DFT results

AgPbCl3 [Pm] by SevenNet-0 (machine-learned potential) → volume per atom 34.0 Å^3/atom